| Crystal | System | Method | Remark | Result |
|---|---|---|---|---|
| H–Si(100)(2×1) with one Si–H bond per dimer atom | Zn atom (in CH3Zn; bonded to C, and to Si of the surface) of reacted ZnMe2 (split into CH3Zn (on Si) and CH3 (on Si)), surface coverage 0.85 nm⁻² | PBEsol ΔSCF on r²SCAN+rVV10 geometries | its lab check passed, but had no case like this; its calibration, in a metal, may not carry over; other products may be lower | Zn 2p3/2 BE (vs. E_vac of the adsorbate-free surface, one-point calibration to experiment) 1027.20 eV |
| gaseous zinc dichloride (ZnCl2) | Zn atom (bonded to 2 Cl), isolated-molecule calculation | r²SCAN ΔSCF on r²SCAN+rVV10 geometries | its lab check passed, but lacked some of these elements; its calibration, in a metal, may not carry over | Zn 2p3/2 XPS binding energy on the vacuum scale with single-line experimental calibration 1030.74 eV |
| clean wz-ZnO(10-10) surface | surface Zn atom (bonded to 3 O, and to Cl of the adsorbate; 0.1 Å below the adsorbate-free surface's top heavy atom) beside the adsorbed product of the step MoO2Cl2 → MoO2Cl* + Cl*, surface coverage 0.75 nm⁻² | HSE06 ΔSCF on r²SCAN+rVV10 geometries | its lab check passed, but had no case like this; its calibration, in a metal, may not carry over; the product may have lower forms | Zn 2p3/2 BE (vs. E_vac of the adsorbate-free surface, one-point calibration to experiment) 1026.45 eV |
| bare a-InGaZnO4 surface | surface Zn atom (bonded to 3 O, and to O of the adsorbate; 1.6 Å below the adsorbate-free surface's top heavy atom) beside intact adsorbed EtOH, surface coverage 0.86 nm⁻² | HSE06 ΔSCF on r²SCAN+rVV10 geometries | its lab check passed, but had no case like this; one small patch, and a learned potential made the glass; its calibration, in a metal, may not carry over | Zn 2p3/2 BE (vs. E_vac of the adsorbate-free surface, one-point calibration to experiment) 1027.64 eV |
| Si3N4(0001) (β phase, NH2: 6.0 nm⁻², NH: 6.0 nm⁻²) | Zn atom (in C2H5Zn; bonded to C, and to 2 N of the surface) of the adsorbed product of the step N-H* + ZnEt2 → N-ZnEt* + C2H6, surface coverage 0.67 nm⁻² | PBEsol ΔSCF on r²SCAN+rVV10 geometries | its lab check passed, but had no case like this; its calibration, in a metal, may not carry over; the product may have lower forms | Zn 2p3/2 BE (vs. E_vac of the adsorbate-free surface, one-point calibration to experiment) 1025.26 eV |
| SiO2(101) (α-cristobalite, single SiOH: 4.9 nm⁻²) | Zn atom (in Cl3HfOZn; bonded to O, and to O of the surface) of the adsorbed product of the step Zn-O-H* + HfCl4 → Zn-O-HfCl3* + HCl (earlier: ZnMe2 binds at O-H and loses Me as CH4, then H2O replaces the grafted group's Me with OH, releasing CH4), surface coverage 0.61 nm⁻² | HSE06 ΔSCF on r²SCAN+rVV10 geometries | its lab check passed, but had no case like this; its calibration, in a metal, may not carry over; the product may have lower forms | Zn 2p3/2 BE (vs. E_vac of the adsorbate-free surface, one-point calibration to experiment) 1028.35 eV |
| bare Mo(110) surface | Zn atom (bonded to 4 Mo of the surface) of the adsorbed product of the step ZnEt* → Zn* + Et* (earlier: ZnEt2 dissociates at its bond to Et), surface coverage 0.89 nm⁻² | PBEsol ΔSCF on r²SCAN+rVV10 geometries | its lab check passed, but had no case like this; its calibration, in a metal, may not carry over; the product may have lower forms | binding energy E_b of the zinc 2p3/2 level with respect to the Fermi energy after calibration to one experimental line 1021.15 eV |